{"compound": "CaMnTe2", "space_group": "P4/nmm", "method": "r²SCAN", "mass density [g/cc]": 4.54, "cohesive energy [eV per atom]": 3.66}
{"compound": "Pb4OS3", "space_group": "Pm-3m", "method": "HSE06 with spin-orbit coupling", "HSE06+SOC band gap [eV]": 0.00, "E_inv (HSE06, negative for inverted bands) [eV]": -1.01}
{"compound": "Fe3Ru3Ag", "space_group": "Pmm2", "method": "r²SCAN", "remark": "the magnetic order is undecided", "maximum on-site magnetic moment [μ_B]": 2.97, "μ_0M_s [T]": 1.00, "absolute spin polarisation at the Fermi level [%]": 25, "energy gain of the FM state over the most stable alternative spin configuration [meV per magnetic atom]": 0.0}
{"compound": "V2Pd4Au", "space_group": "C2/m", "method": "r²SCAN", "magnetization M [μ_B/atom]": 0.00}
{"compound": "ordered AgIn0.5Al0.5O2", "space_group": "Pbcn", "method": "r²SCAN", "atomic volume [Å³/atom]": 12.7}
{"compound": "NH4CdCl3-type SrHfSe3(100)", "method": "r²SCAN+rVV10", "E_surf [J/m²]": 0.70}
{"compound": "Bi2Ni2S5", "space_group": "C2/m", "method": "r²SCAN+rVV10", "computed VBM–CBM gap [eV]": 0.60}
{"compound": "BaCo2O3", "space_group": "Cmc2_1", "method": "r²SCAN+U", "maximum on-site magnetic moment [μ_B]": 2.43, "μ_0M_s [T]": 0.00, "energy gain of the FM state over the most stable alternative spin configuration [meV per magnetic atom]": -51}
{"compound": "Ti2RuO7", "space_group": "P21/c", "method": "r²SCAN+rVV10", "atomic volume [Å³/atom]": 10.7}
{"compound": "Ti3Co2NiCuIn", "space_group": "Pmm2", "method": "r²SCAN", "bulk modulus K [GPa]": 151}
{"compound": "Tl4SiO4", "space_group": "I4_1/a", "method": "r²SCAN", "atomic volume [Å³/atom]": 22.9}
{"compound": "Ti6FeC7(3-2-12)", "space_group": "R-3", "method": "r²SCAN", "E_surf [J/m²]": 1.59}
{"compound": "NaMg4", "space_group": "P-6", "method": "r²SCAN", "atomic volume [Å³/atom]": 25.5}
{"compound": "Fe2AlC", "space_group": "P6_3/mmc", "system": "double counting: fixed, bands: r2scan, kelvin: 600", "method": "r²SCAN+DMFT at 600 K with a fixed double counting", "magnetic-ion contribution to the states at the poorer edge of the DMFT gap (0 if there is no gap or a wide band sets it) [%]": 0.00}
{"compound": "NaCaCoF6", "space_group": "P-31c", "method": "r²SCAN+U", "atomic volume [Å³/atom]": 13.4}
{"compound": "LuAlO2F2", "space_group": "C2/c", "method": "r²SCAN", "G [GPa]": 87, "Young's modulus [GPa]": 220}